Within rev-vdW-DF2, the reaction CH3NH* → CH2NH* + H* on Co/Si-terminated CoSi(100) (remark: this method missed its lab check) is found to have an E_TS − E_IS, with the adsorbed reactant as initial state of 0.85 eV.
Al(Me-amd)(CH₃)₂* → Al(Me-amd)(CH₃)* + CH₃* on the Al/Ni-terminated NiAl(110) surface (Me-amd: N,N'-dimethylacetamidinate) was studied in rev-vdW-DF2 (remark: this method missed its lab check), where its E_TS − E_IS, with the adsorbed reactant as initial state equals 0.24 eV and its E_a,app (from the gas-phase reactant) equals -1.14 eV.
Within r²SCAN+rVV10//rev-vdW-DF2, the reaction Ni(tmeda)Cl* → NiCl* + tmeda* on Ni/Si-terminated NiSi(111) (tmeda: tetramethylethylenediamine) (remark: the same calculation in rev-vdW-DF2 missed its lab check) is found to have an E_TS − E_IS, with the adsorbed reactant as initial state of 0.66 eV.
Within RPBE//rev-vdW-DF2, ring opening of adsorbed cyclo[CCHCHCHCH] to CHCHCHCHC* on Ni(111) is found to have an E_TS − E_IS, with the adsorbed reactant as initial state of 0.70 eV.
Within RPBE//rev-vdW-DF2, the reaction Ru(tmm)(CO)2* → Ru(CO)2* + tmm* on Ru(0001) precovered with 9.8 O per nm² (1.02 nm² cell, tmm: trimethylenemethane) (remark: the layer rearranges into a higher form than its reference, and a lower one may exist; the barrier may be too low, as DFT didn't follow the whole path; DFT didn't follow the whole path) is found to have an E_TS − E_IS, with the adsorbed reactant as initial state of 4.05 eV, an E_a,rev (from separately adsorbed products) of 4.34 eV and a transition-state destabilisation relative to the clean surface, both energies referenced to the gas (positive = less stable) of 4.90 eV.
Within r²SCAN+rVV10//rev-vdW-DF2, the reaction CH2N* → HCN* + H* on Ni-terminated δ-Ni2Si(100) (axes b < a < c) (remark: the same calculation in rev-vdW-DF2 missed its lab check) is found to have an E_TS − E_IS, with the adsorbed reactant as initial state of 0.70 eV.
the bond-breaking step CH₃CH₂OH* → CH₃CH₂O* + H* on bromine-precovered molybdenum (110), 5.3 Br nm⁻² (in-plane cell area 1.12 nm²) was studied in rev-vdW-DF2 (remark: this method missed its lab check on clean surfaces' barriers; the layer rearranges into a higher form than its reference, and a lower one may exist), where its E_TS − E_IS, with the adsorbed reactant as initial state equals 0.50 eV, its E_a,rev (from separately adsorbed products) equals 1.71 eV and its transition-state destabilisation relative to the clean surface, both energies referenced to the gas (positive = less stable) equals 0.43 eV.
Within rev-vdW-DF2, the reaction Mo((CH3)3CN)2(N(CH3)2)* → Mo((CH3)3CN)(N(CH3)2)* + (CH3)3CN* on Si-terminated tetragonal MoSi2(112) (remark: this method missed its lab check; a lower path, on which other bonds change too, may exist) is found to have an E_TS − E_IS, with the adsorbed reactant as initial state of 1.11 eV.
Within RPBE//rev-vdW-DF2, *Ti(NH)Br₃ → *TiNBr₃ + *H on the N/Ti-terminated TiN(100) facet is found to have an E_TS − E_IS, with the adsorbed reactant as initial state of 1.63 eV.
the O-transfer step from adsorbed HCHO to the Ir(211) surface, HCHO* → CH₂* + O* was studied in RPBE//rev-vdW-DF2, where its E_TS − E_IS, with the adsorbed reactant as initial state equals 0.91 eV and its E_a,app (from the gas-phase reactant) equals -0.29 eV.
dissociation of adsorbed HCO into CO* and H* on Si-terminated t-WSi₂(112) (tetragonal) was studied in r²SCAN+rVV10//rev-vdW-DF2 (remark: the same calculation in rev-vdW-DF2 missed its lab check), where its E_TS − E_IS, with the adsorbed reactant as initial state equals 1.29 eV.
the reaction SiClI3* → SiI3* + Cl* on Si-terminated C54-TiSi2(111) was studied in rev-vdW-DF2 (remark: this method missed its lab check; only an estimate, as no saddle converged), where its E_TS − E_IS, with the adsorbed reactant as initial state equals 0.39 eV and its E_a,app (from the gas-phase reactant) equals -0.34 eV.
Within r²SCAN+rVV10//rev-vdW-DF2, CH₂NH_ads → CHNH_ads + H_ads on silicon-terminated Mo₅Si₃(110) (remark: the same calculation in rev-vdW-DF2 missed its lab check) is found to have an E_TS − E_IS, with the adsorbed reactant as initial state of 1.22 eV and an E_a,app (from the gas-phase reactant) of -1.22 eV.
Within r²SCAN+rVV10//rev-vdW-DF2, CH₃CH₂CHC_ads → CH₃CHCHC_ads + H_ads on aluminum-terminated Al₃Ti(110) (remark: the same calculation in rev-vdW-DF2 missed its lab check) is found to have an E_TS − E_IS, with the adsorbed reactant as initial state of 1.33 eV.
the reaction SiCl2CH2CHCH2* → SiClCH2CHCH2* + Cl* on Si-terminated CoSi2(111) was studied in rev-vdW-DF2 (remark: this method missed its lab check), where its E_TS − E_IS, with the adsorbed reactant as initial state equals 0.43 eV.
the elementary step AlH(CH₃)₂* → Al(CH₃)₂* + H* over Al/Sc-terminated Al₃Sc(111) with 16.4 Al adatoms per nm² (in-plane cell area 1.16 nm²) was studied in r²SCAN+rVV10//rev-vdW-DF2 (remark: the same calculation in rev-vdW-DF2 missed its lab check on clean surfaces' barriers; the surface itself rearranges; the layer rearranges into a lower form than its reference; an adsorbed state may be short-lived; the barrier may be too high, as the path starts above the reactants' lowest state; counts from the reactant's rearranged layer), where its E_TS − E_IS, with the adsorbed reactant as initial state equals 0.52 eV and its E_a,rev (from separately adsorbed products) equals 0.18 eV.